First-principles data

compound, space group, system, functional, remark, result, experiment
trirutile Ta2VO6, -, -, DFT-LDA, not the ground state, net magnetic moment μ 0.3 μ_B/atom, -
SnZn4Se2Te3, R3m, -, PET-MAD-S 1.6 (machine-learned potential), doubtful: it relaxed to a cell whose proportions differ from the given one's by over 8%, average volume per atom 29 Å^3/atom, -
BeCu2GeS4, I-4, -1.5% biaxial strain in the (001) plane, rev-vdW-DF2, -, median photon energy of the optical transitions 4.638 eV; E_strained − E_unstrained 2.892 meV atom⁻¹; avg. in-plane stress (+ = tension) -1.767 GPa, -
hexagonal tungsten carbide, -, "+2.4% uniaxial strain along [1-100], other dimensions held", DFT-LDA, -, computed VBM–CBM gap 0.0 eV, "unstrained WC (P-6m2): band gap 0 eV (a metal, no gap)"
PtAg6, I4/mmm, -, EAM (force field), -, isotropic shear modulus μ (Hill approximation) 35.76 GPa; modulus of elasticity (Hill average) 97.13 GPa; elastic tensor component C11 196.9 GPa; elastic tensor component C12 70.54 GPa; elastic tensor component C13 96.28 GPa; elastic tensor component C33 123.7 GPa, -
delta-Sb2Te, -, -3% uniaxial strain along [11-20], r2SCAN meta-GGA, -, DOS within ~0.2 eV of E_F 0.080 states/eV per atom, -
Al5NPAs3, Imm2, -, r2SCAN meta-GGA, -, formation energy -0.7 eV per atom, -
C10H22Cl4Se2Sn, C2/c, -, r2SCAN+rVV10, doubtful, hole conductivity effective mass (directional harmonic mean) 8.559 mₑ, -
InB3N4, Cm, -, GFN1-xTB (tight binding), doubtful: it relaxed to a cell whose proportions differ from the given one's by over 8%, lowest zone-center optical phonon frequency (negative if imaginary) 59.89 1/cm, -
MgSc2TiO, P4/mmm, -, r2SCAN meta-GGA, -, DOS within ~0.2 eV of E_F 0.709 states/eV per atom, -
barium metasilicate, P212121, +1.2% biaxial strain in the (001) plane, r2SCAN meta-GGA, -, d_max from Ba to its first coordination shell 3.062 Å; lattice strain perpendicular to the (001) planes -1.031 %, -
Cd2Zn3Se3Te2, R3m, -, LAK, -, computed VBM–CBM gap 0.6 eV, -
Co2PtAl4, R-3m, -, r2SCAN meta-GGA, -, average volume per atom 13 Å^3/atom, -
SrCdF4, Cmcm, -, DFT (PBEsol), -, CBM effective mass 0.52 mₑ, -
BAl6P2As5, Imm2, +1% biaxial strain in the (001) plane, DFT (PBEsol), -, average volume per atom 21 Å^3/atom, -
rubidium tribromide, R-3m, on the lattice of KBr3, r2SCAN0, -, computed VBM–CBM gap 4.2 eV, -
FeS2I, C2/m, +1.5% biaxial strain in the (001) plane, DFT (PBEsol), -, DOS within ~0.4 eV of E_F 0.840 states/eV per atom; max. atomic spin moment m_s 0.465 μ_B; E_strained − E_unstrained 4.271 meV atom⁻¹; avg. in-plane stress (+ = tension) 2.403 GPa, -
Ti2VSn, Cmcm, -, MACE-MPA-0 (machine-learned potential), -, formation energy -0.2 eV per atom, -
Ge6SSe2Te3, C2/m, -, LAK, doubtful: this method may have relaxed the cell to another structure than the given one, formation energy 0.0 eV per atom, -
TaPtTe5, Cmcm, -, r2SCAN+D3(BJ), -, average volume per atom 28 Å^3/atom, -
GaAlN2, P3m1, P3m1 order with 12% unlike pairs, DFT (PBEsol), -, total energy with respect to the P3m1 configuration with 25% unlike-atom pairs -0.825 meV atom⁻¹, -
Ni2Au3CuSn6, P-31m, -, r2SCAN meta-GGA, -, average volume per atom 20 Å^3/atom, -
Cu2BiInSe4, I-42m, -, vdW-DF3-opt2, doubtful, hole conductivity effective mass (directional harmonic mean) 1.331 mₑ, -
Hf3PtSe8, P1, -1% biaxial strain in the (001) plane, M06-SX, -, computed min. direct gap 1.381 eV, -
C14H18Br2N2Pd, P-1, at 4 GPa, r2SCAN+D3(BJ), -, d_max from C to its first coordination shell 1.483 Å; volumetric change -16.34 %, -
SnGeSi4N8, Pm, -1% uniaxial strain along [100], DFT (PBEsol), -, average volume per atom 12 Å^3/atom, -
CsFeO6I, P312, at 5 GPa, M08-SO, -, net magnetic moment μ 0.2 μ_B/atom, -
BaP2HfO6, R-3, -, LC-ωPBE, -, computed VBM–CBM gap 9.1 eV, -
CdMoF6, R-3, +1.6% biaxial strain in the (0001) plane, r2SCAN+rVV10, -, average volume per atom 14 Å^3/atom, -
La2Cr2C3, C2/m, on the lattice of La2Mo2C3, r2SCAN meta-GGA, -, DOS within ~0.2 eV of E_F 0.812 states/eV per atom, -
calcite-type gallium borate, -, -, r2SCAN meta-GGA, -, absorption edge at α = 10 μm⁻¹ 6.827 eV; reflectance R at λ = 589 nm 8.770 %; refractive index at 589 nm 1.841; absorption index k at 589 nm 0.000; refractive index at 193 nm 2.186; absorption index k at 193 nm 0.093, -
ScZr2Au3Al3, Amm2, -1% biaxial strain in the (001) plane, DFT (PBEsol), -, average volume per atom 18 Å^3/atom, -